Computed values

When K₂AsS₃ in C2/m is calculated with hybrid DFT (HSE06), the calculated min. direct gap is 3.10 eV and the calculated Eg^SOC is 3.03 eV. We ran hybrid DFT (HSE06) on LiAg₂AsO₄ in I4̄ and found that its calculated min. direct gap is 2.65 eV and its calculated Eg^SOC is 2.29 eV.